Calculated properties

| formula | symmetry | case | theory | magnetic moment [μB per atom] |
|---|---|---|---|---|
| Zn₂CoMo | P4/mmm | shear strain of +4.5% between the [001] and [110] directions | DFT-PBE | 0.43 |